Simulation summary

Compound; Symmetry; System; Theory; Surface energy [J/m²]
Tb2Ir2Cu; Immm; (112) surface; r2SCAN meta-GGA; 1.42